First-principles data

rhombohedral nickel monosulfide (10-10), slab: large by BEEF-vdW, on RPBE's structures -> adsorption energy of S by BEEF-vdW 0.35 eV